Crystal  Case  Theory  Remark  Energy relative to the polar Pca21 film [meV per formula unit]
Ti-substituted Pbca Hf0.5Zr0.5O2 (antipolar orthorhombic), Ti/(all cations) = 12.5%  film constrained in plane to the (111) net of the polar phase, biaxially strained by +2%, own lowest-energy orientation, alloy modeled by one Hf14Zr14Ti4O64 SQS  PBEsol  not checked against measurements  9.4
Be-substituted polar orthorhombic Hf0.5Zr0.5O2 with Be on 3.12% of cation sites and 1.56% of the O sites vacant to compensate it  film constrained in plane to the (111) net of the polar phase, biaxially strained by 0%, own lowest-energy orientation, alloy modeled by one Zr16Hf15BeO63 SQS  r2SCAN+rVV10  not checked against measurements  0.0
HfO2 in the tetragonal P42/nmc structure with Al replacing 12.5% of the cations, charge-balanced by vacancies on 3.12% of the O sites  film constrained in plane to the (001) net of the polar phase, biaxially strained by 0%, own lowest-energy orientation, alloy modeled by one Hf28Al4O62 SQS  r2SCAN  the same calculation in r2SCAN+rVV10 missed its lab check; a more distorted form of the stress-free polar phase is lower; the tetragonal cell is distorted, and is tetragonal only on average  -40.0
La-Nb co-doped Pbcn HfO2 (6.25 cat.% La, 6.25 cat.% Nb)  film constrained in plane to the (001) net of the polar phase, biaxially strained by 0%, own lowest-energy orientation, alloy modeled by one Hf28La2Nb2O64 SQS  PBEsol  not checked against measurements  66.3
antipolar orthorhombic (Pbca) HfO2 with La on 6.25% of the cation sites and compensating vacancies on 1.56% of the O sites  clamped to the polar phase's (111) plane at -1% biaxial strain, in its own lowest orientation, one quasi-random Hf30La2O63 cell  r2SCAN  not checked against measurements  -6.7
barium-doped Hf0.5Zr0.5O2, antipolar orthorhombic phase (Pbca), 3.12% of cation sites doped, 1.56% of oxygen sites vacant as compensation  film constrained in plane to the (001) net of the polar phase, biaxially strained by 0%, own lowest-energy orientation, alloy modeled by one Zr16Hf15BaO63 SQS  HSE06 on r2SCAN+rVV10 geometries  not checked against measurements  -12.3
polar orthorhombic (Pca21) Hf0.5Zr0.5O2  clamped to the polar phase's (011) plane at 0% biaxial strain, in its own lowest orientation, one quasi-random Hf16Zr16O64 cell  LDA  not checked against measurements  0.0